Mg4PdAl, (100) slab, ~10 Å thick, outermost Mg replaced by In
functional: r²SCAN
density of states within about 0.2 eV of the Fermi level: 0.370 states/eV per atom

WCoNi2Si5 in P3m1
functional: r²SCAN
density of states within about 0.2 eV of the Fermi level: 0.265 states/eV per atom

Sc2IrCoGa4 in Amm2, (010)-oriented surface, 4.1 Å thick
functional: HISS
density of states within about 0.2 eV of the Fermi level: 0.571 states/eV per atom

SrTiIr in P4/nmm, (100) surface, 4.3 Å film
functional: r²SCAN
density of states within about 0.2 eV of the Fermi level: 0.909 states/eV per atom

BaCuBi in I4_1md, (100)-oriented surface, 9.4 Å thick
functional: GGA-PBEsol
density of states within about 0.2 eV of the Fermi level: 0.408 states/eV per atom

PtPdNi2 in R3m
functional: r²SCAN
remark: doubtful
density of states within about 0.2 eV of the Fermi level: 0.897 states/eV per atom
mean Fermi velocity: 3.700 10⁵ m/s

NbV5 in P-3m1, (10-10)-oriented surface, 3.7 Å thick
functional: r²SCAN
density of states within about 0.2 eV of the Fermi level: 1.470 states/eV per atom

Co2AgCu in I4/mmm
functional: GGA-PBEsol
density of states within about 0.2 eV of the Fermi level: 1.104 states/eV per atom
mean Fermi velocity: 2.696 10⁵ m/s
spin polarisation near the Fermi level: -72.56 %
shear modulus (Hill average): 51.57 GPa
Young's modulus (Hill average): 140.9 GPa
elastic constant C11: 216.0 GPa

CaYPt2 in Fm-3m, (110)-oriented surface, 9.7 Å thick
functional: r²SCAN
remark: doubtful
density of states within about 0.2 eV of the Fermi level: 0.444 states/eV per atom

Mn5Co in P-62m
functional: r²SCAN
density of states within about 0.2 eV of the Fermi level: 1.186 states/eV per atom

Y2ZrCo2 in Immm, (100) surface, 7.5 Å film
functional: HSE06
density of states within about 0.2 eV of the Fermi level: 0.776 states/eV per atom

BaMgAg in I4/mmm, (100)-oriented surface, 11.8 Å thick
functional: r2SCAN+SOC
density of states within about 0.2 eV of the Fermi level: 0.696 states/eV per atom

Ti2MoAu in Fm-3m, (110)-oriented surface, 8.9 Å thick
functional: HSE06
density of states within about 0.2 eV of the Fermi level: 0.561 states/eV per atom

Au6Ag5Ge in Immm, (001)-oriented surface, 18.3 Å thick
functional: HSE06
density of states within about 0.2 eV of the Fermi level: 0.261 states/eV per atom

Ti13Ni2 in P-1, (110)-oriented surface, 8.3 Å thick
functional: HISS
density of states within about 0.2 eV of the Fermi level: 0.579 states/eV per atom

Ca3Pd2Au7 in C2/m, (100)-oriented surface, 4.5 Å thick
functional: HSE06
remark: doubtful
density of states within about 0.2 eV of the Fermi level: 0.352 states/eV per atom